the transition state of the gas-phase ligand exchange TiBr4 + GeH4 → TiHBr3 + GeH3Br, singlet path by ωB97X-D3(BJ) => interatomic distance R(Ti-Br) of the cleaving bond 2.52 Å, breaking-bond Ti-Br MBO 0.74, interatomic distance R(Ge-H) of the cleaving bond 1.79 Å, breaking-bond Ge-H MBO 0.36, bond-forming Ti···H distance 1.74 Å, Mayer bond order of the forming Ti-H bond 0.55
product complex for the gas-phase ligand-exchange reaction TiBr4 + Ga(CH3)3 → Ti(CH3)Br3 + Ga(CH3)2Br, spin singlet by ωB97X-D3(BJ) => Ti-Br bond length (bond that breaks during the reaction) 2.61 Å, Mayer bond order of the reaction's scissile Ti–Br bond 0.64, Ga-C bond length (bond that breaks during the reaction) 4.36 Å, Mayer bond order of the reaction's scissile Ga–C bond 0.00, Ti–C separation for the bond created by the reaction 2.02 Å, Ti-C Mayer bond order (bond formed by the reaction) 1.24